First-principles data

compound  space group  system  method  displacement of Ge from the lattice site [Å]
zinc telluride (ZnTe)  F-43m  Ge_Te defect, in the q = -2 charge state  DFT (r2SCAN)  0.01